Simulation summary

formula & space group & system & theory & result \\
\hline
Li$_{6}$PBi & P$\bar{6}$m2, #187 & biaxially strained by -0.75% in the (0001) plane & PET-OMAD-S (machine-learned potential) & energy relative to the unstrained cell 0.588 meV/atom; mean in-plane stress, positive in tension -0.728 GPa \\
ordered Cd$_{0.5}$Hg$_{0.5}$S$_{0.75}$Se$_{0.25}$ & P3m1, #156 & - & MACE-MPA-0 (machine-learned potential) & lowest optical phonon at the zone centre (negative if imaginary) 20.00 cm⁻¹ \\
Cr2Tl & I4/mmm & -1.5% biaxial strain in the (001) plane & DFT (LDA) & density of states within about 0.2 eV of the Fermi level 0.935 states/eV per atom; mean Fermi velocity 2.909 10⁵ m/s \\
ordered Sn$_{0.25}$Si$_{0.25}$Ge$_{0.5}$ & Pmm2, #25 & under biaxial strain of -3% in the (010) plane, other dimensions fixed & GFN1-xTB (tight binding) & energy relative to the unstrained cell 23.06 meV/atom; mean in-plane stress, positive in tension -5.058 GPa \\